Computed values

We ran HSE on BaCu2O2 (I4_1/amd) (temperature: 150) and found that its lattice thermal conductivity in its best direction at 150 K by the Boltzmann equation in HSE06 is 5.57 W/(m K), its mean lattice thermal conductivity with one isotope of each element at 150 K by the Boltzmann equation in HSE06 is 5.04 W/(m K), its share of the heat-carrying phonons' scattering that is by four-phonon collisions at 150 K by the Boltzmann equation in HSE06 is 9.7 %, its free path beyond which half of the heat is carried at 150 K by the Boltzmann equation in HSE06 is 23.0 nm, its lattice thermal conductivity along a at 150 K by the Boltzmann equation in HSE06 is 5.57 W/(m K) and its lattice thermal conductivity along b at 150 K by the Boltzmann equation in HSE06 is 5.57 W/(m K).